First-principles data

Crystal, Symmetry, Method, C44 [GPa], Isotropic Poisson ratio (VRH), Vickers hardness H_V from an empirical formula [GPa], Isotropic aggregate V_P [km/s], Polycrystalline transverse sound velocity [km/s], Θ_D (elastic) [K]
Sn6Ge5C, P3m1, PET-MAD-S 1.6 (machine-learned potential), 22.38, 0.295, 3.666, 3.852, 2.076, 230.8